NiFe2O4 (P4122)
functional: r2SCAN+U
average volume per atom: 10.4 A^3/atom